{"compound": "oxygen vacancy with incorporated hydrogen near the interface between amorphous Al₂O₃ and the amorphous In₃GaZn₂O₈ beneath it", "system": "z = 5.2 Å into amorphous Al₂O₃, with z = 0 at interface 1", "method": "DFT (r2SCAN)", "remark": "one site in one model; a nearby site is lower; a lower state of another sort isn't counted; a lower structure may be missing; the passivant doesn't stay bonded at the defect; includes a wider rearrangement of the stack; not checked against measurements", "H dissociation energy to interstitial H 5.8 Å into a-Al₂O₃, E_F at the VBM of a-In₃GaZn₂O₈ [eV]": 0.98, "E_bind (> 0 if bound) relative to interstitial H 5.8 Å into amorphous Al₂O₃, E_F at CBM (a-In₃GaZn₂O₈) [eV]": 0.98}